[MACE-MPA-0 (machine-learned potential)] beta-Ga2O3 (C2/m), +1.5% biaxial strain in the (010) plane, other dimensions held: E_strain = 5.245 meV atom⁻¹, average in-plane stress (tensile positive) = 4.965 GPa
[PBEsol] PtCoMn (I4mm, tetragonal): E_f = 0.0 eV atom⁻¹
[optB86b-vdW] vanadium diarsenide (P6222, hexagonal): DOS within ~0.2 eV of E_F = 0.754 states/eV per atom
[SevenNet-l3i5 (machine-learned potential)] ordered ScIn0.5Ga0.5S3 (Cm, monoclinic): softest optical mode frequency at q = 0 (negative if unstable) = 47.47 cm⁻¹
[LDA] Pt5Ca (P6/mmm, hexagonal): E_f = -0.5 eV atom⁻¹
[r2SCAN+rVV10] HgCdMgSe3 (P3m1, trigonal): softest optical mode frequency at q = 0 (negative if unstable) = 20.17 cm⁻¹
[revPBE+D3(BJ)] rocksalt silver chloride (Fm-3m, cubic): CBM effective mass = 0.28 mₑ [experimental value: electron mass = 0.43 m_e (polaron mass, cyclotron resonance)]
[PBE+D3(BJ)] ordered SnS1.5Se0.5 (Pm, monoclinic), +2% biaxial strain in the (100) plane: volume per atom = 24 A^3/atom
[PET-MAD-S 1.6 (machine-learned potential)] SnSi4CGe4 (R3m): bulk modulus = 81 GPa
[AM05] NiCoIrSi6 (I4mm, tetragonal): DOS within ~0.2 eV of E_F = 0.282 states/eV per atom
[PBE] ordered In0.5Al0.5P0.5Sb0.5 (Pmm2, orthorhombic): volume per atom = 28 A^3/atom
[r2SCAN] RbPbI2Br (Pmmm): volume per atom = 45 A^3/atom
[PBEsol] ZnC2Se2 (Pc, monoclinic), on the lattice of CdC2Se2: average nearest-neighbor distance ⟨d_NN⟩ = 1.837 Å, ⟨d⟩ from the Zn site to its 3 NNs = 2.267 Å
[revPBE] Cu2TaTi (Fm-3m, cubic): E_f = 0.1 eV atom⁻¹
[r2SCAN] ordered In0.75Ga0.25Se (I-42m, tetragonal), +0.75% uniaxial strain along [001]: mean ε_trans = -0.205 %
[r2SCAN] Sn2NiCu5 (Pmm2, orthorhombic): unit-cell edge length a = 4.294 Å, length of lattice vector b = 5.338 Å, cell length c = 4.800 Å, ρ_calc = 9.265 g/cm³, average nearest-neighbor distance ⟨d_NN⟩ = 2.600 Å, shortest bond length from Cu to its first coordination sphere = 2.562 Å
[PBE] FeCo3 (Pmm2): largest Fe–ligand distance in the first coordination shell = 2.531 Å
[PBEsol] RuZr6HfN8 (P2/m, monoclinic): ⟨d⟩ from the Ru site to its 6 NNs = 2.211 Å
[PBEsol] Ga3Y2Sb5 (Imm2): volume per atom = 29 A^3/atom
[PBE+U] LiLuCrO4 (P4/nmm): volume per atom = 11 A^3/atom
[rSCAN] InAlPAs (Pmm2): volume per atom = 24 A^3/atom
[RPBE] Sn8S2Se3Te3 (Pmm2) (remark: doubtful: it includes the strain energy of another functional's geometry): E_f = -0.3 eV atom⁻¹
[GW (G0W0 from PBE)] Ga2InP3 (P3m1, trigonal), -2% uniaxial strain along [0001]: calculated lowest direct bandgap = 1.784 eV
[r2SCAN] ordered PdSi0.5Ge0.5 (P21, monoclinic), -2% uniaxial strain along [010] (remark: doubtful: it relaxed to a cell whose proportions differ from the given one's by over 8%): calculated energy gap = 0.0 eV